Computed values

GaP, S_P–H_i center, charge 0
functional: DFT-r2SCAN
Bader charge of P (one atom 6.0 Å from the defect's centre): -0.80 e